compound & symmetry & method & R at λ = 450 nm [%] & R at λ = 550 nm [%] & R at λ = 633 nm [%] & R at λ = 650 nm [%] \\
\hline
Mg2PtBi & P4/mmm & r2SCAN & 68 & 80 & 81 & 81 \\
Sc3Ag2Zn3 & P-62m & r2SCAN & 46 & 59 & 62 & 61 \\
Hf4Mn3Ru & P4/mmm & r2SCAN & 51 & 48 & 49 & 50 \\
MgIrSn3 & C2/m & r2SCAN & 56 & 56 & 54 & 54 \\
SrPdZn & Pnma & r2SCAN & 52 & 63 & 59 & 58 \\
La2NiPd3Al4 & P-4m2 & r2SCAN & 51 & 55 & 63 & 64 \\
Zr2IrSi2 & Immm & r2SCAN & 45 & 49 & 50 & 50 \\
La2Al2Ge2C & C2/m & r2SCAN & 49 & 50 & 46 & 46 \\
Ca3Ag2Ga7 & R-3m & r2SCAN & 60 & 63 & 65 & 66 \\
BaMgPtGe2 & I-4m2 & r2SCAN & 46 & 49 & 44 & 44 \\
WRu2Ir & Cmcm & r2SCAN & 62 & 61 & 58 & 58 \\
Sr2Rh4GaGe3 & P-4m2 & r2SCAN & 52 & 52 & 59 & 61 \\
La2GaGe3 & Fmmm & r2SCAN & 47 & 52 & 57 & 59 \\
V6MnGa & Pm-3 & r2SCAN & 55 & 63 & 65 & 66 \\
ScPd9Sb2 & P4/mmm & r2SCAN & 59 & 61 & 60 & 59 \\
Ti2MnFe3 & P63/mmc & r2SCAN & 54 & 60 & 62 & 62 \\
ScRhPdZn & F-43m & r2SCAN & 45 & 52 & 55 & 56 \\
Y2Cu3Zn4Al & P-4m2 & r2SCAN & 42 & 66 & 76 & 77 \\
RhPt5Zn6 & P2/m & r2SCAN & 51 & 57 & 60 & 61 \\
MnB2 & Immm & r2SCAN & 47 & 50 & 47 & 47 \\
Sr2CuAu4Si3 & P-4m2 & r2SCAN & 59 & 53 & 53 & 53 \\
YB6 & Pm-3m & r2SCAN & 27 & 15 & 6 & 15 \\
CsV2WO8 & P-3m1 & r2SCAN+U & 12 & 8 & 6 & 6 \\
Ba2PdGe2 & C2/m & r2SCAN & 37 & 39 & 44 & 44 \\